compound	symmetry	method	volume [Å³ per atom]
ordered Ge$_{0.875}$Sn$_{0.125}$	#156	PET-OMat-S (machine-learned potential)	25.5